subsurface interstitial N under the Ru(0001) surface, 1.7 N atoms/nm², most stable site 2.15 to 4.3 Å deep
functional: rev-vdW-DF2
maximum host-atom displacement: 0.14 Å
host-lattice distortion energy E_dist: 0.91 eV